First-principles data

| crystal | space group | functional | shear modulus [GPa] | Young's modulus E [GPa] |
|---|---|---|---|---|
| Zn3Mn5O8 | R-3m | r²SCAN+U | 66 | 175 |
| Er2MoO5 | P4_2/m, tetragonal | r²SCAN | 44 | 122 |